With DFT (r2SCAN), we obtain for Ba5SrCa2 [Pmc21, #26] a formation enthalpy of -0.02 eV per atom.
With r²SCAN+rVV10, we obtain for BaCaMgCl6 [P-31c, #163] a formation enthalpy of -2.64 eV per atom.